- CoPtP in F-43m, #216: r2SCAN states at the Fermi level per eV per atom of its element (Co 3d) 0.44, states at the Fermi level per eV per atom of its element (Pt 5d) 0.20, states at the Fermi level per eV per atom of its element (P 3p) 0.21
- Sc₃Au₂In in P4/mmm, #123: r2SCAN absorption of a small sphere in water (400 to 700 nm) 20 μm²/μm³, absorption of a small sphere in water (700 to 1350 nm) 7.9 μm²/μm³
- ordered Rb₀.₅K₁.₅InCl₃ in C2/m, #12: r2SCAN+rVV10 mean Bader basin volume (Rb) 27.9 Å³, mean Bader basin volume (K) 21.2 Å³, mean Bader basin volume (In) 31.9 Å³, mean Bader basin volume (Cl) 37.2 Å³
- Tl₂CeCl₆ in P2₁/c, #14: r2SCAN+rVV10 energy above hull 18 meV/atom, cohesive energy 3.73 eV/atom, density 4.73 g/cm³, formation energy with spin-orbit coupling -1.805 eV/atom